Q: What does r2SCAN+rVV10 give for HgCsSb (I4/mmm, tetragonal)?
A: The calculated band-gap energy is 0.32 eV.